DFT results

Calculations on the (0001) intrinsic stacking fault with ...ABABCBCB... stacking in Mg (space group No. 194) with DFT-r2SCAN (remark: rough) yield an expansion normal to the fault of 0.01 Å.
Calculations on a C atom (bonded to 3 H and C) of gaseous trimethoxy(propyl)silane (Si(nPr)(OMe)3) (free gas-phase molecule) with r²SCAN+rVV10 yield a bond length C-H of 1.09 Å and a bond length C-C of 1.52 Å.
Calculations on CH3C(O)CC(CH3)O* + O* → CH3C(O)CC(CH2)O* + OH* on Mo(110) with optB88-vdW//rev-vdW-DF2 (remark: not checked against measurements) yield a reaction energy (each species adsorbed separately) of 0.96 eV.
Calculations on the reaction Si-O + HCl → Si-Cl + H-O of one molecule with one Si-O bond in methyl-terminated OSG (SiCOH) with Me/Si = 1.0 (Si22C22O33H66 cell) (at a typical Si–O–Si linkage of 133°, breaking bond 1.63 Å, target Si bonded to 3 O and 1 C, leaving O to 2 Si) with r²SCAN on r²SCAN+rVV10 geometries (remark: not checked against measurements; the glass is a bond-switching model) yield an energy of the molecule beside the bond before it reacts (relative to the free gas and the empty glass) of 0.21 eV.
Calculations on the reaction C4H10O3P* → C4H10O2P* + O* at a full inhibitor layer of butylphosphonic acid (bound by BuPO3H2 → PC4H10O3* + ½ H2; 5.4 per nm²) on bare copper(111) (slab cell with a surface area of 1.48 nm²) with transition-state theory on r²SCAN+rVV10 (remark: this method missed its lab check on layers' densities and losses; other bonds change too) yield a Arrhenius activation energy of the forward reaction (250 °C) of 2.31 eV, a log10 of the prefactor of the forward reaction in s⁻¹ (250 °C) of 13.2, a log10 of the rate constant of the forward reaction in s⁻¹ (250 °C) of -9.1 and a log10 of the forward rate per site in s⁻¹, ignoring the reverse reaction (250 °C) of -9.1.
Calculations on the surface reaction CH2OH_ads → CHOH_ads + H_ads on Ti5Si3(0001), Si/Ti termination with rev-vdW-DF2 (remark: not checked against measurements; the program warned about an electronic state) yield a reaction energy (each species adsorbed separately) of -0.71 eV.
Calculations on an O atom (bonded to 1 Ga and 2 Zn; 3.88 Å from the defect) at an O vacancy holding one H (charge +1; as H on metal; the missing O was bonded to 2 In and 1 Ga; nearest metals Ga at 1.8 Å, In at 2.3 Å, In at 2.7 Å, Zn at 3.2 Å and In at 3.5 Å) in low-density a-InGaZnO4 (ρ = 4.75 g/cm³) with DFT-r2SCAN (remark: such values missed their lab check; a learned potential made the glass) yield a quadrupole coupling C_Q of ¹⁷O of 3.74 MHz and a field-gradient asymmetry η of 0.28.
With rev-vdW-DF2, we obtain for the (111) surface of RhAl (space group Pm-3m) (outer planes as cut: Al/Rh/Al/Rh at depths of 0.0/0.9/1.7/2.6 Å) (remark: not checked against measurements) a surface energy (at mid-range chemical potentials) of 2.2 J/m², a surface energy (Al-poor limit) of 2.7 J/m² and a surface energy (Al-rich limit) of 1.7 J/m².
Calculations on surface-bound CO on the Si-terminated (112) plane of tetragonal-phase WSi2 (lateral cell area: 1.24 nm²) with r²SCAN+rVV10//rev-vdW-DF2 (remark: not checked against measurements; at best metastable in rev-vdW-DF2; lies above a mixture of thinner and denser layers in rev-vdW-DF2) yield a mean adsorption energy per adsorbate (negative if bound) (3.2 per nm²) of -0.71 eV.
Calculations on La3Pd4Ge4 (space group No. 71) (r2SCAN-optimized geometry with lattice parameters a < b < c) with DFT-PBEsol yield a ballistic conductance per area (across the (001) plane) of 0.293 ×10¹⁵ S/m², a ballistic conductance per area (across the (100) plane) of 0.539 ×10¹⁵ S/m², a ballistic conductance per area (across the (010) plane) of 0.418 ×10¹⁵ S/m², a ballistic conductance per area (across the (110) plane) of 0.488 ×10¹⁵ S/m², a ballistic conductance per area (across the (101) plane) of 0.538 ×10¹⁵ S/m² and a ballistic conductance per area (across the (011) plane) of 0.417 ×10¹⁵ S/m².
Calculations on a free-standing (100) slab, 0.77 nm thick, of Ir (space group No. 225) (4-atomic-layer slab, ordered N adsorption on the top side at a coverage of 6.7 × 10¹⁴ atoms/cm², conduction along [001] at 300 K) with RPBE on rescaled r²SCAN geometries (remark: not checked against measurements) yield a ballistic conductance per width of 12.8 G₀/nm, a ballistic conductance per cross-sectional area of 1.27 ×10¹⁵ S/m², a ratio to the bulk's ballistic conductance per area of 0.634, a ratio to the bulk's conductivity (at the same constant relaxation time) of 0.396 and a ratio to the clean film's ballistic conductance (along the same crystal direction) of 0.580.
With HSE06-D3//r²SCAN+rVV10, we obtain for HfCl4 on amorphous SiO2 with 4.1 Si-CH3 groups/nm² (coverage 0.69 per nm², reacted: split into HfCl3 (on O) and Cl (on Si), 1 Hf-Cl bond opened) (remark: not checked against measurements; one small patch, and a learned potential made the glass; other products may be lower) a reactive adsorption energy from the gas (negative if exothermic) of -1.54 eV.